## cyclo[CH(SiI)CHCHCHCH] adsorbed on Si-terminated Mo3Si(110)
r²SCAN+rVV10//rev-vdW-DF2 results
remark: the same calculation in rev-vdW-DF2 missed its lab check
formation energy relative to HI(g), SiH4(g), CH4(g) and H2(g): 4.21 eV

## nitrogen substituting for oxygen in amorphous indium gallium oxide with In:Ga = 2:1, O site originally coordinated by two Ga (1.92, 1.93 Å) and two In (2.12, 2.17 Å), Fermi level at the CBM, relative to ½N2 and ½O2
DD-PBE0 results
remark: a learned potential made the glass; not checked against measurements, and a related check on crystals missed; one site in one model
formation energy in charge state +1: 6.15 eV
formation energy in charge state -1: 3.61 eV

## OH* on Ir(211)
r²SCAN+rVV10//rev-vdW-DF2 results
remark: the same calculation in rev-vdW-DF2 missed its lab check
formation energy with H2O(g) and H2(g) as reference states: -0.83 eV

## BH2* on Co(0001)
r²SCAN+rVV10//rev-vdW-DF2 results
remark: the same calculation in rev-vdW-DF2 missed its lab check
formation energy with BH3(g) and H2(g) as reference states: -1.65 eV

## MoCp2Cl adsorbed on Mo(110)
RPBE//rev-vdW-DF2 results
remark: the same calculation in rev-vdW-DF2 missed its lab check; some starts fell apart, so it may be short-lived
formation energy (reference phases: Mo(s), CH4(g), HCl(g), H2(g)): 10.72 eV

## adsorbed CH3C(CH)NH on Si-terminated CoSi2(111)
RPBE//rev-vdW-DF2 results
remark: the same calculation in rev-vdW-DF2 missed its lab check
formation energy taking CH4(g), NH3(g) and H2(g) as reference states: 3.30 eV

## Cl interstitial in an amorphous In-Ga mixed oxide (In:Ga = 3:1 by moles of metal), three-coordinate chloride site when q = -1, r(In–Cl) = 2.63, 2.72 and 2.84 Å, E_C − E_F = 0, ½Cl2 reference state
HISS results
remark: a learned potential made the glass; not checked against measurements; one site in one model
formation energy in charge state -1: -0.42 eV

## Ta(CH3C(CH2)CH3)Br4/Al3Ta(110) (Al-terminated)
RPBE//rev-vdW-DF2 results
remark: the same calculation in rev-vdW-DF2 missed its lab check
formation energy (reference phases: Ta(s), HBr(g), CH4(g), H2(g)): 0.71 eV

## F interstitial in an amorphous In-Zn mixed oxide (In:Zn = 5:1 by moles of metal), fluoride site in the -1 state, F bound to 3 In (2.18, 2.21, 2.23 Å), E_F at the CB edge, vs. ½F2
r2SCAN results
remark: a learned potential made the glass; not checked against measurements; one site in one model
formation energy in charge state -1: -2.89 eV

## CH2NCH adsorbed on Si-terminated IrSi(011) (axes b < a < c)
rev-vdW-DF2 results
remark: this method missed its lab check
formation energy taking CH4(g), NH3(g) and H2(g) as reference states: 2.55 eV

## near-interface O vacancy in HfO2/Si(001), 3.8 Å into the amorphous HfO2 from interface 1, the upper (001) face of Si against HfO2, at a site bonded to 4 Hf, Fermi level at the VBM of Si, against O2 molecules
HISS results
remark: one site in one model; not converged with the cell's size; a lower structure may be missing; not checked against measurements
defect formation energy in charge state +2: 2.03 eV

## F occupying the oxygen site in amorphous 1:3:2 In-Ga-Zn oxide, host O site with Ga/Zn/Zn/In neighbours originally at 1.79/1.94/2.10/2.41 Å, E_F at CB minimum, w.r.t. ½F2 and ½O2
DD-PBE0 results
remark: a learned potential made the glass; not checked against measurements; one site in one model; the ion has left its site, so it's more like an interstitial near a neutral vacancy
formation energy in charge state -1: -0.38 eV

## Ir(cyclo[CCHCHCHCH])(C2H4)2 adsorbed on Al/Ir-terminated IrAl(110)
optB88-vdW//rev-vdW-DF2 results
remark: the same calculation in rev-vdW-DF2 missed its lab check
ΔE_f (vs. Ir(s), CH4(g), H2(g)): 8.86 eV

## TiNCl3 adsorbed on N/Ti-terminated TiN(100)
optB88-vdW//rev-vdW-DF2 results
remark: the same calculation in rev-vdW-DF2 missed its lab check
formation energy (reference phases: Ti(s), HCl(g), NH3(g), H2(g)): -7.10 eV

## CH2CH(ads) on TiSi2(021) (C49 structure, Si termination, a < c < b)
rev-vdW-DF2 results
remark: this method missed its lab check
formation energy with CH4(g) and H2(g) as reference states: 1.52 eV

## (O2)_i in amorphous In–Ga–Zn–O (In:Ga:Zn = 4:2:3), at a site beside a void where it rests at charge -1 as a superoxide ion, with O bonded to Zn at 2.10 Å, Zn at 2.17 Å, and O bonded to Zn at 2.05 Å, Zn at 2.48 Å, Fermi level at the conduction band minimum, against O2 gas
DD-PBE0 results
remark: a learned potential made the glass; not checked against measurements, and a related check on crystals missed; without dispersion; one site in one model; includes a lasting rearrangement of the glass
formation energy in charge state -1: 0.34 eV

## Mo(OH)Cl4* on the Mo/N-terminated β-Mo2N(001) surface
rev-vdW-DF2 results
remark: this method missed its lab check
formation energy (reference phases: Mo(s), HCl(g), H2O(g), H2(g)): -7.10 eV

## V_O in a-InGaZnO4 (cooling rate 270 K/ps), site average, E_F at the conduction-band edge, referenced to ½O2
r2SCAN results
remark: a learned potential made the glass; not checked against measurements
formation energy in charge state +2: 3.06 eV

## AlCp adsorbed on Al-terminated θ-CuAl2(001) precovered with 10.9 Al per nm², 1.46 nm² cell
rev-vdW-DF2 results
remark: this method missed its lab check on clean surfaces
formation energy (against AlCp(g)): -1.71 eV

## cyclo[C(C)CHCHCHCH] adsorbed on Rh(211)
r²SCAN+rVV10//rev-vdW-DF2 results
remark: the same calculation in rev-vdW-DF2 missed its lab check; the slab's lower magnetic state isn't used
formation energy with CH4(g) and H2(g) as reference states: 5.77 eV

## interstitial O in amorphous In-Ga-Zn oxide (In:Ga:Zn = 2:1:3), at a site where it rests at charge 0 as a peroxide ion, with O bonded to Zn at 1.95 Å, Zn at 1.97 Å, Zn at 2.43 Å, and O bonded to Zn at 1.95 Å, In at 2.22 Å, Fermi level at the conduction band minimum, against ½O2
r2SCAN results
remark: a learned potential made the glass; not checked against measurements, and a related check on crystals missed; one site in one model
formation energy in charge state 0: 0.75 eV
formation energy in charge state -2: -0.63 eV

## Ru(PF3)2 adsorbed on Al-terminated RuAl(100)
optB88-vdW//rev-vdW-DF2 results
remark: the same calculation in rev-vdW-DF2 missed its lab check
formation energy (reference phases: Ru(s), HF(g), PH3(g), H2(g)): -5.87 eV

## In_Hf point defect close to the interface of amorphous HfO2 on amorphous InGaZn4O7, 1.1 Å into the amorphous HfO2 from interface 1, at a site bonded to 7 O, Fermi level at the VBM of amorphous InGaZn4O7, against tetragonal In and hcp Hf
HSE06 results
remark: one site in one model; a hybrid's energy for a metal is a doubtful reference; not checked against measurements
defect formation energy in charge state 0: 8.29 eV
defect formation energy in charge state -1: 8.81 eV

## N occupying the oxygen site in amorphous 2:1:2 In-Ga-Zn oxide, site-averaged, E_F at the CBM, relative to ½N2 and ½O2
r2SCAN results
remark: a learned potential made the glass; not checked against measurements, and a related check on crystals missed; a single hole may be bound too weakly
formation energy in charge state 0: 4.63 eV

## F interstitial in an amorphous Ga-Zn mixed oxide (Ga:Zn = 5:1 by moles of metal), at a site where it rests at charge -1 as a fluoride ion, with F bonded to Ga at 1.87 Å, Fermi level at the conduction band minimum, against ½F2
DD-PBE0 results
remark: a learned potential made the glass; not checked against measurements; one site in one model
formation energy in charge state -1: -4.19 eV

## near-interface O vacancy in Si2N2O/Si(001), 0.5 Å into a-Si2N2O from interface 2, 2 Si neighbors (E_F = E_VBM of Si, μ set by O2 molecules)
HSE06 results
remark: one site in one model; not checked against measurements
defect formation energy in charge state 0: 3.78 eV

## Cl interstitial in an amorphous In-Zn mixed oxide (In:Zn = 2:1 by moles of metal), site that at charge -1 holds Cl as chloride bridging one Zn cation at 2.61 Å and two In cations at 2.69 and 2.91 Å, Fermi energy at the conduction band bottom, half of one Cl2 molecule as reference
r2SCAN results
remark: a learned potential made the glass; not checked against measurements; one site in one model
formation energy in charge state -1: -0.75 eV

## cyclo[C(CHCH)CCCHCH] adsorbed on Si-terminated NiSi2(111)
r²SCAN+rVV10//rev-vdW-DF2 results
remark: the same calculation in rev-vdW-DF2 missed its lab check
formation energy with CH4(g) and H2(g) as reference states: 9.69 eV

## TiCl2/Ti5Si3(0001) with mixed Si/Ti termination
r²SCAN+rVV10//rev-vdW-DF2 results
remark: the same calculation in rev-vdW-DF2 missed its lab check; run without spin, with rev-vdW-DF2's change with spin added; the program warned about an electronic state; some starts fell apart, so it may be short-lived
ΔE_f (vs. Ti(s), HCl(g), H2(g)): -4.99 eV

## CCHCH(O)CC* on Ru(10-15)
r²SCAN+rVV10//rev-vdW-DF2 results
remark: the same calculation in rev-vdW-DF2 missed its lab check
formation energy taking CH4(g), H2O(g) and H2(g) as reference states: 5.51 eV

## interstitial O in amorphous In-Ga-Zn-O with an In:Ga:Zn atomic ratio of 2:1:1, peroxide when q = 0, with d(O–In) = 2.12, 2.22 Å for one O, d(O–Zn) = 2.01 Å and d(O–In) = 2.16 Å for the other, ε_F at the CBM, O-rich limit (½O2 reference)
HSE06 results
remark: a learned potential made the glass; not checked against measurements, and a related check on crystals missed; a single hole may be bound too weakly; one site in one model
formation energy in charge state -1: 0.82 eV

## MoBr adsorbed on Si-terminated tetragonal MoSi2(112)
optB88-vdW//rev-vdW-DF2 results
remark: the same calculation in rev-vdW-DF2 missed its lab check
ΔE_f (vs. Mo(s), HBr(g), H2(g)): -1.61 eV